Calculated properties

## thermal ALD of CoSi₂ on Co/Si-terminated CoSi₂(110) from Co(iPr-amd)2, then Si₂H₆, doses: 10 Pa for 2 s then 100 Pa for 10 s, with 5 s purges, iPr-amd: N,N'-diisopropylacetamidinate
a mean-field microkinetic model on r2SCAN+rVV10//rev-vdW-DF2 (worse than guessing on published processes) results
remark: this model missed its lab check; the precursor already loosens a ligand as it lands; the model has no sink for the precursor's carbon, so any that stays limits growth; the precursor may be bound too weakly, as this method favours another spin; no growth of CoSi2, with solid SiC favoured; that may be false, as this functional puts deposition too far uphill
net Co growth per cycle at 200 °C: 0.00 atoms/nm²
net Si growth per cycle at 200 °C: 0.00 atoms/nm²